Calculated properties

When rhombohedral ordered Hg₀.₅Zn₀.₅O (R-3m) is calculated with SCAN, the electron band mass is 0.34 m_0.

When monoclinic benzene (C₆H₆) is calculated with mTASK (remark: doubtful), the harmonic mean of the directional hole effective masses is 3.526 m_0.

We ran HISS on Cu3IrIn8 (Pm-3m) and found that its K0 is 76 GPa.

When trigonal dititanium carbide (Ti₂C) (P-3m1) is calculated with LDA, the atomic volume is 12.6 Å^3/atom.

When trigonal Ge₅S₃Se₆Te (P3m1) is calculated with HSE06, the electronic DOS in a window of about ±0.4 eV centered on the Fermi energy is 0.187 states/eV per atom.

When tetragonal Al₅Pt₄Ir (P4/mmm) (using the IrCo₄Al₅ cell parameters) is calculated with r2SCAN, the electronic DOS in a window of about ±0.2 eV centered on the Fermi energy is 0.283 states/eV per atom, the single-crystal elastic constant C11 is 483.7 GPa, the single-crystal elastic constant C12 is 440.7 GPa, the single-crystal elastic constant C13 is 482.9 GPa, the single-crystal elastic constant C33 is 471.0 GPa and the single-crystal elastic constant C44 is 206.9 GPa.

We ran LDA on tetragonal AuPdV₂ (P4/mmm) (using the V₂PdCu cell parameters) and found that its electronic DOS in a window of about ±0.2 eV centered on the Fermi energy is 0.859 states/eV per atom and its average Fermi velocity is 3.617 10⁵ m/s.

We ran LAK on tetragonal SnAl₂S (I-42d) and found that its atomic volume is 25.8 Å^3/atom.

When monoclinic TlH₂N (P2₁/m) is calculated with rev-vdW-DF2, the electron band mass is 0.34 m_0.

When monoclinic VSeS (Pm) is calculated with vdW-DF, the total magnetic moment per atom is 0.25 μB/atom.

When rhombohedral AlIn₆P₅Sb₂ (R3m) (-1.2% isotropic strain within the (0001) plane) is calculated with MS-B86bl, the calculated band gap Eg is 0.00 eV.

We ran r2SCAN on trigonal Pt₂Ru₅Si₂Ge₂ (P3m1) (at p = 5 GPa) and found that its a is 4.051 Å, its c is 11.24 Å, its crystal density is 11.40 g/cm³, its nearest-neighbor distance averaged over all atoms is 2.465 Å, its min. Pt–1NN distance is 2.532 Å and its longest Pt–neighbour distance in the first coordination sphere is 3.164 Å.

When rhombohedral NaClF₆ (R-3m) is calculated with LDA, the atomic volume is 12.9 Å^3/atom.

We ran mTASK on orthorhombic HfS₅ (Cmcm) (remark: doubtful) and found that its spectral reflectance at 589 nm is 32.24 % and its extinction coefficient k at 589 nm is 1.440.

When C6H4Br2O2S (Pc) (+2% biaxial strain in the (001) plane) is calculated with r2SCAN+D3(BJ), the atomic volume is 13.9 Å^3/atom.

When monoclinic Sn₂AgAu₈ (C2/m) (uniaxial strain ε = -0.5% along [100]) is calculated with PBEsol, the a is 15.20 Å, the lattice parameter b is 4.158 Å, the c is 6.569 Å, the crystal density is 15.90 g/cm³, the nearest-neighbor distance averaged over all atoms is 2.877 Å and the min. Ag–1NN distance is 2.889 Å.

When tetragonal MnMgRb₂F₆ (P4/mmm) (+0.5% isotropic strain within the (001) plane) is calculated with HSE06 (remark: not the ground state), the a is 5.922 Å, the c is 4.168 Å, the crystal density is 4.138 g/cm³, the nearest-neighbor distance averaged over all atoms is 2.227 Å, the min. Mn–1NN distance is 2.084 Å and the longest Mn–neighbour distance in the first coordination sphere is 2.166 Å.

When Sc2PdZn (Fm-3m) is calculated with PBEsol, the crystal density is 6.120 g/cm³, the nearest-neighbor distance averaged over all atoms is 2.846 Å, the a is 6.573 Å and the avg. NN distance at the Pd site (8 neighbors) is 2.846 Å.

When rhombohedral CrNb₃C₃ (R3m) (-0.75% isotropic strain within the (0001) plane) is calculated with r2SCAN-L, the electronic DOS in a window of about ±0.2 eV centered on the Fermi energy is 0.291 states/eV per atom.

When tetragonal GaZnPt₂Ca (P4/nmm) is calculated with AM05, the atomic volume is 18.1 Å^3/atom.

We ran r2SCAN on orthorhombic SnNi₅ (Cmmm) and found that its a is 3.676 Å, its lattice parameter b is 10.61 Å, its c is 3.645 Å, its crystal density is 9.627 g/cm³, its nearest-neighbor distance averaged over all atoms is 2.486 Å and its min. Ni–1NN distance is 2.435 Å.

When tetragonal ZrSiS₄ (I4₁/amd) (at p = 4 GPa) is calculated with LDA, the calculated minimum vertical band gap is 1.722 eV.

We ran LAK on trigonal ZnSbAs (P3m1) (-4.5% (0001) biaxial strain, out-of-plane dimension fixed) and found that its electronic DOS in a window of about ±0.2 eV centered on the Fermi energy is 0.313 states/eV per atom and its average Fermi velocity is 10.80 10⁵ m/s.

We ran PBEsol on tetragonal Ga₃Ta₅ (I4/mcm) (+0.8% isotropic strain within the (110) plane) and found that its electronic DOS in a window of about ±0.4 eV centered on the Fermi energy is 0.605 states/eV per atom, its strain energy is 2.425 meV per atom and its ⟨σ∥⟩ (tension positive) is 2.978 GPa.